We ran HSE06 on electron transport in cesium neodymium telluride CsNdTe₂ (space group #166) and found that its Seebeck coefficient at 900 K (doping 1e+18 per cm³) is -665 μV/K, its Seebeck coefficient at 900 K (doping 1e+19 per cm³) is -467 μV/K, its Seebeck coefficient at 900 K (doping 1e+20 per cm³) is -273 μV/K and its Seebeck coefficient at 900 K (doping 1e+21 per cm³) is -108 μV/K.
We ran HSE06+SOC on electron transport in barium scandium fluoride BaSc₂F₈ (space group #12) (remark: The electrons are so heavy that they may hop rather than move in bands, which the calculation assumes) and found that its Seebeck coefficient at 900 K (doping 1e+18 per cm³) is -850 μV/K, its Seebeck coefficient at 900 K (doping 1e+19 per cm³) is -652 μV/K, its Seebeck coefficient at 900 K (doping 1e+20 per cm³) is -453 μV/K and its Seebeck coefficient at 900 K (doping 1e+21 per cm³) is -255 μV/K.
When holes in AgNO3 (space group R3c) is calculated with HSE06+SOC, the Seebeck coefficient at 900 K (doping 1e+18 per cm³) is 876 μV/K, the Seebeck coefficient at 900 K (doping 1e+19 per cm³) is 678 μV/K, the Seebeck coefficient at 900 K (doping 1e+20 per cm³) is 480 μV/K and the Seebeck coefficient at 900 K (doping 1e+21 per cm³) is 281 μV/K.
When electron transport in potassium lithium arsenide KLi₂As (space group #59) is calculated with HSE06+SOC, the Seebeck coefficient at 900 K (doping 1e+18 per cm³) is -472 μV/K, the Seebeck coefficient at 900 K (doping 1e+19 per cm³) is -278 μV/K and the Seebeck coefficient at 900 K (doping 1e+20 per cm³) is -115 μV/K.
When p-type conduction in GeSi₂S₆ (space group #15) is calculated with HSE06+SOC, the Seebeck coefficient at 900 K (doping 1e+18 per cm³) is 696 μV/K, the Seebeck coefficient at 900 K (doping 1e+19 per cm³) is 498 μV/K, the Seebeck coefficient at 900 K (doping 1e+20 per cm³) is 303 μV/K and the Seebeck coefficient at 900 K (doping 1e+21 per cm³) is 124 μV/K.
When electron transport in magnesium indium selenide MgIn₂Se₄ (space group #166) is calculated with HSE06+SOC, the Seebeck coefficient at 900 K (doping 1e+18 per cm³) is -394 μV/K, the Seebeck coefficient at 900 K (doping 1e+19 per cm³) is -206 μV/K and the Seebeck coefficient at 900 K (doping 1e+20 per cm³) is -71 μV/K.
When electrons in TlYS2 (space group R-3m) is calculated with r²SCAN+SOC, the Seebeck coefficient at 900 K (doping 1e+18 per cm³) is -751 μV/K, the Seebeck coefficient at 900 K (doping 1e+19 per cm³) is -553 μV/K, the Seebeck coefficient at 900 K (doping 1e+20 per cm³) is -356 μV/K and the Seebeck coefficient at 900 K (doping 1e+21 per cm³) is -172 μV/K.
We ran r²SCAN+SOC on holes in Cu2GeO3 (space group Imm2) (remark: The undoped crystal's own electrons and holes change the coefficient by 10 μV/K or more up to 10²⁰ per cm³ at 300 K, up to 10²¹ at 600 K and up to 10²¹ at 900 K, and the second set's often at heavier doping and lower temperature too. Those values, of which some even have their sign reversed, hang on the gap, and on giving electrons and holes the same relaxation time. r2SCAN can close a real gap. HSE06 gives these bands a gap of 1.30 eV) and found that its Seebeck coefficient at 900 K (doping 1e+18 per cm³) is -92 μV/K, its Seebeck coefficient at 900 K (doping 1e+19 per cm³) is -91 μV/K, its Seebeck coefficient at 900 K (doping 1e+20 per cm³) is -77 μV/K and its Seebeck coefficient at 900 K (doping 1e+21 per cm³) is 84 μV/K.
When p-type conduction in Ca₃Si₂P₄ (space group #14) is calculated with HSE06+SOC, the Seebeck coefficient at 900 K (doping 1e+18 per cm³) is 598 μV/K, the Seebeck coefficient at 900 K (doping 1e+19 per cm³) is 400 μV/K, the Seebeck coefficient at 900 K (doping 1e+20 per cm³) is 212 μV/K and the Seebeck coefficient at 900 K (doping 1e+21 per cm³) is 88 μV/K.
When holes in RbIn3Cr2O8(OH)6 (space group R-3m) is calculated with HSE06+SOC, the Seebeck coefficient at 900 K (doping 1e+18 per cm³) is 699 μV/K, the Seebeck coefficient at 900 K (doping 1e+19 per cm³) is 501 μV/K, the Seebeck coefficient at 900 K (doping 1e+20 per cm³) is 304 μV/K and the Seebeck coefficient at 900 K (doping 1e+21 per cm³) is 125 μV/K.
When electron transport in mercury zinc sulfide Hg₂ZnS₃ (space group #36) is calculated with r²SCAN+SOC (remark: The undoped crystal's own electrons and holes change the coefficient by 10 μV/K or more up to 10¹⁸ per cm³ at 900 K, and the second set's often at heavier doping and lower temperature too. Those values hang on the gap, and on giving electrons and holes the same relaxation time. r2SCAN usually makes a gap too narrow. HSE06 gives these bands a gap of 1.25 eV), the Seebeck coefficient at 900 K (doping 1e+18 per cm³) is -300 μV/K and the Seebeck coefficient at 900 K (doping 1e+19 per cm³) is -166 μV/K.
We ran HSE06 on electron transport in delta-GeS₂ and found that its Seebeck coefficient at 900 K (doping 1e+18 per cm³) is -687 μV/K, its Seebeck coefficient at 900 K (doping 1e+19 per cm³) is -490 μV/K, its Seebeck coefficient at 900 K (doping 1e+20 per cm³) is -298 μV/K and its Seebeck coefficient at 900 K (doping 1e+21 per cm³) is -130 μV/K.
We ran r²SCAN+SOC on electron transport in silver scandium telluride AgScTe₂ (space group #164) (remark: The undoped crystal's own electrons and holes change the coefficient by 10 μV/K or more up to 10¹⁸ per cm³ at 300 K, up to 10²⁰ at 600 K and up to 10²⁰ at 900 K, and the second set's often at heavier doping and lower temperature too. Those values, of which some even have their sign reversed, hang on the gap, and on giving electrons and holes the same relaxation time. r2SCAN usually makes a gap too narrow. HSE06 gives these bands a gap of 0.52 eV) and found that its Seebeck coefficient at 900 K (doping 1e+18 per cm³) is 25 μV/K, its Seebeck coefficient at 900 K (doping 1e+19 per cm³) is -16 μV/K, its Seebeck coefficient at 900 K (doping 1e+20 per cm³) is -237 μV/K and its Seebeck coefficient at 900 K (doping 1e+21 per cm³) is -153 μV/K.
We ran HSE06+SOC on holes in SrZnOTe (space group P63mc) and found that its Seebeck coefficient at 900 K (doping 1e+18 per cm³) is 573 μV/K, its Seebeck coefficient at 900 K (doping 1e+19 per cm³) is 376 μV/K, its Seebeck coefficient at 900 K (doping 1e+20 per cm³) is 186 μV/K and its Seebeck coefficient at 900 K (doping 1e+21 per cm³) is 62 μV/K.
We ran r²SCAN+SOC on p-type conduction in C₄H₅LiO₂ (space group #15) and found that its Seebeck coefficient at 900 K (doping 1e+18 per cm³) is 729 μV/K, its Seebeck coefficient at 900 K (doping 1e+19 per cm³) is 531 μV/K, its Seebeck coefficient at 900 K (doping 1e+20 per cm³) is 333 μV/K and its Seebeck coefficient at 900 K (doping 1e+21 per cm³) is 138 μV/K.
We ran HSE06+SOC on electron transport in high-temperature clinoenstatite (MgSiO₃) and found that its Seebeck coefficient at 900 K (doping 1e+18 per cm³) is -531 μV/K, its Seebeck coefficient at 900 K (doping 1e+19 per cm³) is -334 μV/K and its Seebeck coefficient at 900 K (doping 1e+20 per cm³) is -153 μV/K.